cubic CoNi5Te8 (F-43m, cubic) by r2SCAN => density of states within about 0.4 eV of the Fermi level 0.600 states/eV per atom
VSe5 (Cmcm), spins ferromagnetic by rev-vdW-DF2 (remark: doubtful) => density of states within about 0.4 eV of the Fermi level 0.306 states/eV per atom
orthorhombic TaSi2 (Pnma, orthorhombic), with the lattice vectors of MoSi2 by MS0 => density of states within about 0.4 eV of the Fermi level 0.441 states/eV per atom
tetragonal IrWO4 (I4_1md, tetragonal), uniaxially strained by -0.8% along [100] by vdW-DF-cx => density of states within about 0.4 eV of the Fermi level 0.447 states/eV per atom
Ru5Pt2Si2Ge2 (P3m1), at 20 GPa by SCAN => density of states within about 0.4 eV of the Fermi level 0.541 states/eV per atom
trigonal AgNi8CuSn2 (P3m1, trigonal) by LDA => density of states within about 0.4 eV of the Fermi level 1.175 states/eV per atom
tetragonal VMnPt4Al2 (P4mm, tetragonal) by PBEsol => density of states within about 0.4 eV of the Fermi level 0.687 states/eV per atom, largest spin moment on one atom 3.603 μB
NbPt3S8 (P-3m1) by LDA => density of states within about 0.4 eV of the Fermi level 0.208 states/eV per atom
trigonal Ir2Cu4Al9 (P-3m1, trigonal) by r2SCAN => density of states within about 0.4 eV of the Fermi level 0.185 states/eV per atom
orthorhombic Ti5Al6 (Cmmm, orthorhombic) by r2SCAN => density of states within about 0.4 eV of the Fermi level 0.660 states/eV per atom
AgCu2GaS4 (Pmn21), -3% uniaxial strain along [001] by r2SCAN => density of states within about 0.4 eV of the Fermi level 0.678 states/eV per atom, energy relative to the unstrained cell 5.401 meV/atom, uniaxial stress, positive in tension -2.934 GPa
orthorhombic SnCu3O4 (Fmm2, orthorhombic) by PBEsol => density of states within about 0.4 eV of the Fermi level 0.783 states/eV per atom, spin polarisation near the Fermi level -23.05 %, largest spin moment on one atom 0.194 μB
TaIrGe (P4/nmm) by TASK => density of states within about 0.4 eV of the Fermi level 0.247 states/eV per atom
monoclinic BaCa2Ag3O6 (C2/m, monoclinic) by HISS+SOC => density of states within about 0.4 eV of the Fermi level 0.121 states/eV per atom
NbS2 (P63/mmc), on the lattice of NbSe2 by rev-vdW-DF2 => density of states within about 0.4 eV of the Fermi level 0.647 states/eV per atom
orthorhombic Ti5TaRu6 (Cmmm, orthorhombic), -3% biaxial strain parallel to (100), zero out-of-plane strain by vdW-DF2 => density of states within about 0.4 eV of the Fermi level 0.500 states/eV per atom
hexagonal WTa3Te8 (P-6m2, hexagonal) by r2SCAN+rVV10 => density of states within about 0.4 eV of the Fermi level 0.535 states/eV per atom
orthorhombic TiIrSi (Pnma, orthorhombic), uniaxially strained by -1% along [001] by MGGAC => density of states within about 0.4 eV of the Fermi level 0.589 states/eV per atom
MgIr2Se6 (Cmmm) by r2SCAN => density of states within about 0.4 eV of the Fermi level 0.797 states/eV per atom
orthorhombic RuIrO4 (Pmn2_1, orthorhombic) by MS1 => density of states within about 0.4 eV of the Fermi level 0.437 states/eV per atom
trigonal Zr4S5Se2Te (P3m1, trigonal) by rVV10 (remark: doubtful: the average over energy may be far from the value at the Fermi level itself, and can even change the other way) => density of states within about 0.4 eV of the Fermi level 0.465 states/eV per atom
tetragonal ZrMnRh2 (P4/mmm, tetragonal) by WC => density of states within about 0.4 eV of the Fermi level 0.475 states/eV per atom, largest spin moment on one atom 3.793 μB
orthorhombic Nb6MoPd (Pmmm, orthorhombic) by PBEsol => density of states within about 0.4 eV of the Fermi level 0.836 states/eV per atom, energy relative to the I4/mmm order -23.58 meV/atom
orthorhombic Ti5NbCu6 (Immm, orthorhombic) by r2SCAN+SOC => density of states within about 0.4 eV of the Fermi level 0.944 states/eV per atom
trigonal Zr3Co8In (P3m1, trigonal), non-spin-polarized by MS0 => density of states within about 0.4 eV of the Fermi level 1.172 states/eV per atom
tetragonal Fe6Cu3PdIr2 (P4/mmm, tetragonal) by r2SCAN => density of states within about 0.4 eV of the Fermi level 0.769 states/eV per atom, spin polarisation near the Fermi level -34.36 %, largest spin moment on one atom 3.160 μB
monoclinic Ba5YC6 (C2/m, monoclinic), uniaxially strained by +0.75% along [010] by SCAN+rVV10 => density of states within about 0.4 eV of the Fermi level 1.084 states/eV per atom
hexagonal YHf3N4 (P6_3/mmc, hexagonal) by optB88-vdW => density of states within about 0.4 eV of the Fermi level 0.288 states/eV per atom
tetragonal Sc2IrCo (I4_1/amd, tetragonal) by r2SCAN => density of states within about 0.4 eV of the Fermi level 0.332 states/eV per atom, spin polarisation near the Fermi level 17.62 %, largest spin moment on one atom 1.139 μB
monoclinic Ti2NbVO8 (P2/m, monoclinic), +1% biaxial strain parallel to (001) by PBEsol => density of states within about 0.4 eV of the Fermi level 0.360 states/eV per atom, spin polarisation near the Fermi level 70.52 %, largest spin moment on one atom 1.532 μB, energy relative to the unstrained cell 1.692 meV/atom, mean in-plane stress, positive in tension 2.812 GPa
trigonal TaMo4S6Se4 (P3m1, trigonal) by vdW-DF-cx => density of states within about 0.4 eV of the Fermi level 0.500 states/eV per atom
MnMoCo6Ga4 (I4/mmm) by BEEF-vdW => density of states within about 0.4 eV of the Fermi level 0.650 states/eV per atom, spin polarisation near the Fermi level 26.76 %, largest spin moment on one atom 3.042 μB